DFT results

With one-shot HSE06 on r²SCAN+rVV10 orbitals and geometries, we obtain for a free-standing (101) film of 6 cation layers cut from tetragonal (P42/nmc) Hf0.5Zr0.5O2 (indexed on a 3.6 × 3.6 × 5.2 Å cell, Hf and Zr in alternate planes, bare, doped with 2 Sm for Hf and 1 O vacancy per 45 Å² cell, dopants in the second cation layer) (remark: the same calculation in r2SCAN+rVV10 missed its lab check; the doped film is only metastable with the dopants in the middle; includes a rearrangement of a face with the dopants in the middle) a ΔE_seg from the slab center, negative if favorable of -0.523 eV per Sm.
With r²SCAN+rVV10, we obtain for a freestanding (100)-oriented ZrO2 thin film 6 cation layers thick, cut from the ferroelectric orthorhombic Pca2_1 phase (2 Sm_Zr (2nd cation layer) + 1 V_O per 1×2 cell, cell area 51 Å², clean slab, polar axis ∥ [001]) (remark: this method missed its lab check; the doped film is only metastable with the dopants in the middle; includes a rearrangement of a face with the dopants in the middle) a ΔE_seg from the slab center, negative if favorable of -0.169 eV per Sm.